First-principles data

Ge$_6$Se$_3$Sn$_2$Te$_5$ in Pm, $\mathrm{Ga_{Ge}}$ (site 3 of 6), dopant: Ga, 16.7% / DFT-HSE06 / calculated gap between the highest occupied and lowest unoccupied levels 0.000 eV
O$_4$VZn$_2$ in Imma, $\mathrm{In_{Zn}}$ (6-fold site), substitution level 1/8 / DFT-HSE06 / calculated gap between the highest occupied and lowest unoccupied levels 0.000 eV / total magnetization of the cell 5 Bohr magnetons / maximum site-projected spin moment 1.058 Bohr magnetons
In2Ga3As3Sb2 in Cm, neutral In-on-Ga antisite (next to 3 As and 1 Sb), 30-atom cell / DFT-PBEsol / calculated gap between the highest occupied and lowest unoccupied levels 0.000 eV
CuIn$_3$P$_2$S$_2$ in P$\bar{4}$m2, $\mathrm{Pb_{In}}$ (next to 2 P and 2 S), substitution level 1/12 / r2SCAN+rVV10 / calculated gap between the highest occupied and lowest unoccupied levels 0.000 eV
O$_8$SiSn$_6$ in F$\bar{4}$3m, $\mathrm{Bi_{Sn}}$, dopant: Bi, 16.7% / DD-r2SCANH / calculated gap between the highest occupied and lowest unoccupied levels 1.031 eV / total magnetization of the cell 0.999 Bohr magnetons / maximum site-projected spin moment 0.368 Bohr magnetons
AlIn$_5$N$_6$ in P3m1, $\mathrm{Al_{In}}$ (q = 0) (site 2 of 5), 36 atoms/cell / DFT-PBEsol / calculated gap between the highest occupied and lowest unoccupied levels 0.000 eV
N$_3$ScY$_2$ in Immm, $\mathrm{Se_{N}}$ (site 2 of 2), dopant: Se, 3.7% / DFT-PBEsol / calculated gap between the highest occupied and lowest unoccupied levels 0.000 eV
Ca2Al2O5 in Ima2, Se substituting for Al (4-fold site), 1 in 8 / AM05 / calculated gap between the highest occupied and lowest unoccupied levels 0.547 eV
AlAsIn$_4$Sb$_4$ in P1, $\mathrm{Pb_{In}}$ (site 4 of 4), substitution level 1/12 / DFT-HSE06 / calculated gap between the highest occupied and lowest unoccupied levels 0.000 eV
K2P3 in Fddd, neutral P vacancy (site 1 of 2), 40-atom cell / GW (G0W0@r2SCAN) / calculated gap between the highest occupied and lowest unoccupied levels 1.457 eV
Pb$_6$S$_5$Se in Pmmm, $\mathrm{V_{S}}$ (q = 0) (site 1 of 3), 24 atoms/cell / HISS+SOC / calculated gap between the highest occupied and lowest unoccupied levels 0.000 eV
C40 CrSi2 in P6222, Bi substituting for Si, 1 in 18 / optB86b-vdW / calculated gap between the highest occupied and lowest unoccupied levels 0.000 eV
gray Se, $\mathrm{Cu_{Se}}$, dopant: Cu, 3.7% / rVV10 / calculated gap between the highest occupied and lowest unoccupied levels 0.000 eV
CuF$_6$Pt in P$\bar{1}$, $\mathrm{Ga_{Cu}}$ (site 1 of 2), substitution level 1/6 / DFT-HSE06 (remark: doubtful: the k-mesh, or the interpolation on it, may be too coarse) / calculated gap between the highest occupied and lowest unoccupied levels 0.172 eV
Ga$_4$HgSb$_4$Te in R3m / optPBE-vdW / calculated gap between the highest occupied and lowest unoccupied levels 0.000 eV
Ge$_{11}$Sn in P$\bar{4}$m2 / DFT-PBEsol / calculated gap between the highest occupied and lowest unoccupied levels 0.000 eV
ecandrewsite (O$_3$TiZn), $\mathrm{Se_{Zn}}$, substitution level 1/8 / DFT-HSE06 / calculated gap between the highest occupied and lowest unoccupied levels 2.518 eV
GeMnNa$_2$O$_4$ in Pc, $\mathrm{V_{Mn}}$ (q = 0), 32 atoms/cell / DD-RSH-CAM / calculated gap between the highest occupied and lowest unoccupied levels 4.851 eV / total magnetization of the cell 13 Bohr magnetons / maximum site-projected spin moment 4.373 Bohr magnetons
NbS$_3$-I in P$\bar{1}$, $\mathrm{W_{Nb}}$ (site 2 of 2), substitution level 1/8 / GFN1-xTB (tight binding) (remark: doubtful) / calculated gap between the highest occupied and lowest unoccupied levels 0.000 eV
B$_2$CaS$_4$ in Cc, $\mathrm{V_{B}}$ (q = 0) (3-fold site), 42 atoms/cell / DSH / calculated gap between the highest occupied and lowest unoccupied levels 2.067 eV / total magnetization of the cell 1 Bohr magnetons
Ge$_5$Si$_5$Sn$_6$ in P3m1, $\mathrm{In_{Ge}}$ (site 1 of 5), substitution level 1/15 / DFT-r2SCAN / calculated gap between the highest occupied and lowest unoccupied levels 0.000 eV
calciotantite (CaO$_{11}$Ta$_4$), $\mathrm{P_{O}}$ (site 3 of 3), substitution level 1/22 / DFT-PBEsol / calculated gap between the highest occupied and lowest unoccupied levels 0.752 eV
Sn2GeSi9 in Pmm2, neutral Si-on-Ge antisite, 48-atom cell / DFT (LDA) / calculated gap between the highest occupied and lowest unoccupied levels 0.000 eV
CCrHfN in Cm, $\mathrm{V_{Cr}}$ (q = 0), 32 atoms/cell / DFT-HSE06 (remark: doubtful: the moment doesn't fit the electron count, so bands are partly filled on this k-mesh) / calculated gap between the highest occupied and lowest unoccupied levels 0.000 eV / total magnetization of the cell 5.5 Bohr magnetons / maximum site-projected spin moment 2.743 Bohr magnetons
SSb in P$\bar{3}$m1 / DFT (LDA) / calculated gap between the highest occupied and lowest unoccupied levels 0.000 eV
FLaMoO$_4$ in C2/m, $\mathrm{N_{O}}$ (site 1 of 3), substitution level 1/16 / DFT-HSE06 / calculated gap between the highest occupied and lowest unoccupied levels 2.426 eV / total magnetization of the cell 1 Bohr magnetons / maximum site-projected spin moment 0.581 Bohr magnetons
Ba2CdAsBi in Cmc21, Ge substituting for As, 1 in 6 / DFT-HSE06 / calculated gap between the highest occupied and lowest unoccupied levels 0.125 eV / total magnetization of the cell 1 Bohr magnetons / maximum site-projected spin moment 0.289 Bohr magnetons
In4GaP3Sb2 in I-4m2 / SOGGA / calculated gap between the highest occupied and lowest unoccupied levels 0.000 eV
Al$_2$Fe$_3$Si$_3$ in P$\bar{1}$, $\mathrm{Na_{Fe}}$ (8-fold site), substitution level 1/18 / DFT (LDA) / calculated gap between the highest occupied and lowest unoccupied levels 0.000 eV
CdPbS$_3$Sn in P3m1, $\mathrm{Cd_{Pb}}$ (q = 0), 24 atoms/cell / WC / calculated gap between the highest occupied and lowest unoccupied levels 0.153 eV
CaF$_2$ in Fm$\bar{3}$m, $\mathrm{Nb_{Ca}}$, dopant: Nb, 12.5% / DSH (remark: doubtful: the cell's symmetry or starting geometry may have kept it from a lower structure) / calculated gap between the highest occupied and lowest unoccupied levels 3.466 eV
AuBaSb in P6$_3$/mmc, $\mathrm{Au_{Sb}}$ (q = 0), 24 atoms/cell / DFT-HSE06 / calculated gap between the highest occupied and lowest unoccupied levels 0.000 eV